| formula | theory | remark | electron barrier [eV] | hole barrier [eV] |
|---|---|---|---|---|
| Ag (110)/InGaO3 (11-20) interface, lattice match 2 | r2SCAN+rVV10 with HSE06 band edges | this method failed a lab check: a barrier's change between two metals on one substrate | 0.458 | 2.84 |